Computed values

A substitutional Si impurity at the Al site (site 1 of 3) in orthorhombic intermetallic Ca2IrPt3Al4 (space group C222) (1 in 12) was studied in MACE-MPA-0 (machine-learned potential), where its substitution energy equals 0.33 eV.